DFT results

Compound  Space group  Case  Theory  Computed band gap [eV]  experiment
BaCaO4  Cmme  2 + 2 superlattice  HSE06 hybrid DFT  4.1  -
L12 MnNi3  -  -  PBEsol+SOC  0.0  band gap 0 eV (ordered fcc, metallic, no gap)
MgAu2Ga  P63/mmc  -  rSCAN  0.0  -
ordered GeSe0.5Te0.5  -  2D sheet, 180°-twisted bilayer with Se directly above non-interfacial Ge  HSEsol  0.0  -
ordered In2Te0.5S0.5  Amm2  -  r²SCAN+SOC  0.0  -
NbS2H  -  sheet, two layers, turned 180°, S over S  DFT-LDA  2.0  -
Bi1 Hf3 In1 Mn1 Zr3  P3  (2,2) superlattice  r2SCAN meta-GGA  0.0  -
C1 Se1 Y2  R3m  -  B3PW91  1.4  -
CaYPd4Si2P2  P4mm  1 + 1 superlattice  LAK  0.0  -
Hf1 O3 Zn1  R3c  -  HSE06 hybrid DFT  5.4  -
As1 Mg2 P1 Sr1  Cmme  (2,2) superlattice  HSE06 hybrid DFT  1.1  -
Pb1 Sn1 Te2  P4/mmm  (3,3) superlattice  TPSS  0.3  -